DFT results

Task: estimate the B3PW91 result for Ac4Mg4Ge4IBr3 (No. 6).
Answer: computed energy gap 1.8 eV

Task: estimate the DFT (r2SCAN) result for the (110) face of CuPt2Co2 (No. 44) (4.3-Å-thick slab).
Answer: computed energy gap 0.0 eV

Task: estimate the r²SCAN+rVV10 result for the (001) face of Cu8AgPt3 (No. 12) (19.2-Å-thick slab).
Answer: computed energy gap 0.0 eV

Task: estimate the DFT (r2SCAN) result for the (110) surface of HC2N3 (Cmc21) (3.9 Å film).
Answer: computed energy gap 2.9 eV

Q: What does DFT-PBEsol give for the (11-20) face of CrVTaC2 (No. 160) (5.9-Å-thick slab)?
A: The computed energy gap is 0.0 eV.

Task: estimate the r²SCAN+rVV10+SOC result for the (001) face of Ti2Hf2N3 (No. 12) (5.1-Å-thick slab).
Answer: computed energy gap 0.0 eV

Q: What does hybrid DFT (HSE06) give for Hg7ZnSe4Te4 (No. 156)?
A: The computed energy gap is 0.0 eV.

Task: estimate the GAM result for InAl5 (P4/mmm).
Answer: computed energy gap 0.0 eV

Task: estimate the TM result for Pd4As (No. 114).
Answer: computed energy gap 0.0 eV

Q: What does HISS+SOC give for the (001) face of Sn3AsTe2 (No. 12) (19.7-Å-thick slab)?
A: The computed energy gap is 0.0 eV.

Q: What does hybrid DFT (HSE06) give for the (100) face of AuNbHf (No. 129) (8.5-Å-thick slab)?
A: The computed energy gap is 0.0 eV.

Task: estimate the hybrid DFT (HSE06) result for the (110) face of Cu4Ni5Co (No. 123) (3.5-Å-thick slab).
Answer: computed energy gap 0.0 eV

Q: What does DFT-PBEsol give for the (001) face of In2Ni2Sr (No. 12) (9.6-Å-thick slab)?
A: The computed energy gap is 0.0 eV.

Task: estimate the r²SCAN+SOC result for ReUB4 (No. 65).
Answer: computed energy gap 0.0 eV

Q: What does PBEsol+D3(BJ) give for Cd2KCsSb2 (No. 164) (remark: doubtful: the gap is so narrow that the bands may be crossed or inverted)?
A: The computed energy gap is 0.0 eV.

Q: What does hybrid DFT (HSE06) give for the (100) face of MoTi2Ge2 (No. 127) (13.2-Å-thick slab)?
A: The computed energy gap is 0.0 eV.

Task: estimate the HSE03 result for the (100) face of MgCs2I4 (No. 139) (11.6-Å-thick slab).
Answer: computed energy gap 3.2 eV

Task: estimate the hybrid DFT (HSE06) result for Sn3Nb4 (No. 139).
Answer: computed energy gap 0.0 eV

Task: estimate the HSE06+D3(BJ) result for a 2D form of V2Se (No. 129) (N = 3 layers).
Answer: computed energy gap 0.0 eV

Q: What does hybrid DFT (HSE06) give for SnIn5Sb2AsTe (No. 1)?
A: The computed energy gap is 0.2 eV.

Task: estimate the DFT (r2SCAN) result for the (100) face of InCaAs (No. 129) (12.5-Å-thick slab).
Answer: computed energy gap 0.0 eV

Q: What does hybrid DFT (HSE06) give for the (100) face of SnGa2Pt7 (No. 139) (4.0-Å-thick slab)?
A: The computed energy gap is 0.0 eV.

Q: What does HSE12s give for the (010) face of Cu5Pd6V (No. 65) (17.5-Å-thick slab)?
A: The computed energy gap is 0.0 eV.

Task: estimate the HSE12s result for YbPt3 (Pm-3m).
Answer: computed energy gap 0.0 eV

Q: What does hybrid DFT (HSE06) give for NiIr4Ru4 (No. 139)?
A: The computed energy gap is 0.0 eV.

Task: estimate the hybrid DFT (HSE06) result for the (110) face of GaZn4Ba5 (No. 123) (8.5-Å-thick slab).
Answer: computed energy gap 0.0 eV

Q: What does hybrid DFT (HSE06) give for AlGa3Sb2As2 (Amm2)?
A: The computed energy gap is 0.8 eV.

Q: What does HISS+SOC give for a (111)-oriented film of Mg8SiSn3 (thickness ≈ 12 Å, Zn substituted for the outermost Mg)?
A: The computed energy gap is 0.2 eV.

Q: What does DFT (r2SCAN) give for CuSr2O2ClI (No. 107)?
A: The computed energy gap is 0.0 eV.

Q: What does DFT (r2SCAN) give for Cu2RuHf3 (No. 123)?
A: The computed energy gap is 0.0 eV.

Task: estimate the hybrid DFT (HSE06) result for CuCsO (No. 139).
Answer: computed energy gap 2.5 eV

Task: estimate the PBE0-1/3 result for Sn2Pb2S3Te (No. 38).
Answer: computed energy gap 1.5 eV